DFT results

## the gas-phase dissociation SiCl2(NEt2)⁻ → SiCl2 + NEt2⁻
ωB97M-V//ωB97X-D3(BJ) results
remark: not checked against measurements
dissociation energy at 0 K: 3.82 eV